TaAlAgLaO6 in F-43m / DFT-r2SCAN / heat of formation -2.89 eV atom⁻¹
Ru4TiCr3La8O24 in P-1 / DFT-r2SCAN / net magnetic moment μ 0.15 μ_B/atom
Co2HfGe (cobalt hafnium germanide) in Cmcm / DFT-r2SCAN / maximum on-site magnetic moment 1.35 Bohr magnetons / saturation magnetization 0.00 T / energy advantage of parallel spin alignment over the best alternative arrangement -155 meV per magnetic atom
SrLaPt6P2 in P4mm, (201) surface / DFT-r2SCAN / non-dissociative CO2 adsorption energy with the r2SCAN functional -0.87 eV
Sr5Pt2Ag2Sb4Cl2 in R-3m / r2SCAN+rVV10 / rigidity modulus 25 GPa / elastic modulus 64 GPa
ScTi2O4 (scandium titanium oxide) in Cmmm / DFT-PBEsol / theoretical density 4.67 g/cm3 / decomposition energy (negative if stable) 197 meV/atom / density of states at the Fermi energy 0.46 per eV per atom
CdS in R-3 / r2SCAN+rVV10 / theoretical density 4.20 g/cm3 / decomposition energy (negative if stable) 108 meV/atom / cohesive energy Ec 2.88 eV atom⁻¹ [experiment: CdS (P63mc): density 4.82 g/cm³ (300 K), cohesive energy 538 kJ/mol (heats of formation)]
anatase TiO2, element: O, temperature: 1200, vacancies: 2 / PET-MAD, by classical dynamics / base-10 logarithm of the oxygen tracer diffusivity D* (or its upper bound) at 1200 K and 2% vacancies on the O sublattice, by MD using a universal MLIP -6.62 cm²/s / log σ_ion (or upper bound) for O from uMLIP MD at T = 1200 K and 2% O-site vacancy concentration -0.42 S/cm / O diffusion activation energy Ea (2% of O sites vacant, MD with a universal MLIP) 0.11 eV
Cs3AgCu2Te2S in Cmcm, (010) surface / DFT-r2SCAN / ionization potential (IP) 3.43 eV
CaMg3O4 (calcium magnesium oxide) in R-3m / DFT-HSE06 / calculated Eg (direct) 5.98 eV
SnIn13Sc2MgK15O32 in Cm / DFT-r2SCAN / theoretical density 5.07 g/cm3 / cohesive energy Ec 4.27 eV atom⁻¹
Rh-Pd-In-Ga compound RhPd4In4Ga in R3m, (11-20)-oriented surface / DFT-r2SCAN / non-dissociative H2 adsorption energy with the r2SCAN functional -0.08 eV
Tl4Nb2S11 (thallium niobium sulfide) in C2, (101)-oriented surface / DFT-r2SCAN / γ_surf 0.09 J/m²
Ti-Cu-Zn-Al compound Ti3Cu2ZnAl6 in P4/mmm, (001)-oriented surface, sites: 1 / RPA, on RPBE's structures / RPA adsorption energy of H -0.38 eV
SnMg31Te24S8 in Cm / HSEsol / average volume per atom 30.3 Å^3/atom
NbAs in P-6m2 / DFT-r2SCAN / rigidity modulus 104 GPa / elastic modulus 259 GPa